First-principles data

We ran r2SCAN on Na3Cd2SbO6 in C2/m, #12 and found that its electric field gradient (EFG) Vzz at cadmium nuclei is 6.63 ×10²¹ V/m², its electric field gradient asymmetry η at the cadmium nucleus is 0.24, its electric field gradient (EFG) Vzz at antimony nuclei is -2.05 ×10²¹ V/m², its electric field gradient asymmetry η at the antimony nucleus is 0.49, its Sb NQCC (absolute value) is 26.9 MHz and its max. NQR freq. (Sb) is 7.75 MHz.
We ran r²SCAN+rVV10 on C13H20O4 in C2 and found that its average volume per atom is 8.4 Å3/atom.
We ran r2SCAN on La2Co2Ni15 in R-3m, #166 and found that its average Bader volume of La is 18.9 Å3, its average Bader volume of Co is 11.3 Å3 and its average Bader volume of Ni is 12.2 Å3.
We ran r²SCAN+rVV10 on ordered Sr0.2Ca0.8Te in I4/mmm, #139 and found that its Te 5s electron count per atom (filled states) is 1.8, its occupied Te 5s band centre relative to the VBM is -10.01 eV, its Te 5p electron count per atom (filled states) is 5.4 and its occupied Te 5p band centre relative to the VBM is -1.58 eV.
We ran r2SCAN on TiV3Ga2C2 in P3m1, #156 and found that its ħω_p (intraband, unscreened) is 3.01 eV, its unscreened plasma energy (minimum over polarisation directions) is 2.25 eV, its lowest plasmon energy is 18.06 eV, its solar energy absorption of an opaque layer is 47 %, its T_vis of a 10 nm film is 22 % and its hyperbolic bandwidth is 0.00 eV.
When K2Zn2O3 in C2/m is calculated with r2SCAN, the VB1–VB2 splitting is 0.12 eV.
When La3In3Al in C2/m, #12 is calculated with r2SCAN (remark: metallic, and in good metals electrons carry most of the heat), the bulk modulus divided by modulus of rigidity is 1.94, the longitudinal speed of sound is 3.81 km/s, the speed of sound (transverse waves) is 2.11 km/s, the mean sound speed is 2.35 km/s, the θ_Debye is 225 K and the minimum lattice thermal conductivity is 0.46 W m-1 K-1.
When Sc2MgPt2 in Immm is calculated with r2SCAN, the bulk modulus B0 is 120 GPa.
We ran r²SCAN+rVV10 on NaCuInCl6 in C2, #5 and found that its average volume per atom is 23.5 Å3/atom.
We ran r2SCAN on Ca12Ag6Ga in Im-3, #204 and found that its electron count per formula unit in the interstitial region is 0.53.
When Fe2Ni5Pt2 in C2/m, #12 is calculated with r2SCAN, the Fe 3d electron count per atom (filled states) is 6.6, the mean energy of the filled iron 3d states measured from the Fermi level is -3.39 eV, the Ni 3d electron count per atom (filled states) is 8.8, the mean energy of the filled nickel 3d states measured from the Fermi level is -2.21 eV, the Pt 5d electron count per atom (filled states) is 9.0 and the mean energy of the filled platinum 5d states measured from the Fermi level is -4.07 eV.
When CsCu2SbCl6 in R-3, #148 is calculated with r²SCAN+rVV10 shifted to the HSE06 gap, the ordinary refractive index at 589 nm is 2.02 and the real part of the refractive index for E ∥ c at 589 nm is 1.85.
We ran r2SCAN on Au2PdSn in P4/mmm, #123 and found that its imaginary dielectric function ε2 (interband only) at 3 eV is 14 and its imaginary dielectric function ε2 (interband only) at 5 eV is 6.8.
When Mg4PdSn3 in P4/mmm, #123 is calculated with r2SCAN, the hyperbolic bandwidth is 0.00 eV and the avg. Im ε_inter for λ from 800 to 2500 nm is 49.
We ran r²SCAN+rVV10 on Fr2NaGaP2 in Ibam, #72 and found that its me*[001] is 0.20 m_0, its electron effective mass me* along the a direction is 0.24 m_0 and its electron effective mass along b is 0.33 m_0.
When Ba2CuBr6 in P2_1/c, #14 is calculated with r²SCAN+rVV10 shifted to the HSE06 gap, the computed absorption onset energy minus bandgap is 0.20 eV, the direct absorption onset at α = 10 μm⁻¹ is 2.33 eV, the absorption coefficient at 589 nm from direct transitions is 0.00 per μm and the photovoltaic efficiency limit of a 0.5 μm film from direct optical transitions is 13.2 %.
When CsFeBP2O8(OH) in P2_1/c, #14 is calculated with HSE06, the computed energy gap is 4.17 eV.
We ran HSE06 on ordered Na1.5Li0.5BiO3 in C2/m, #12 and found that its computed energy gap is 0.86 eV.
We ran r2SCAN on Y3Ni2Si4 in C2/m, #12 and found that its 450 nm reflectance is 35 %, its 550 nm reflectance is 38 %, its 633 nm reflectance is 47 % and its 650 nm reflectance is 49 %.
We ran r2SCAN on LaCu4 in I-4m2, #119 and found that its average Bader volume of La is 21.5 Å3 and its average Bader volume of Cu is 15.3 Å3.
When Tl2SnF4 in P21/m is calculated with r2SCAN, the average volume per atom is 20.4 Å3/atom.
We ran r²SCAN+SOC on Rb3MgGe2Br9 in P-3m1, #164 and found that its r2SCAN gap with SOC is 2.11 eV.
We ran r²SCAN+rVV10 on Cu2MgSbSe4 in I-42m, #121 and found that its density of states at the Fermi energy including spin-orbit interaction is 0.45 per eV per atom.
We ran r2SCAN on NiCuAu2 in Cmmm, #65 and found that its net magnetic moment μ is 0.00 μB per atom.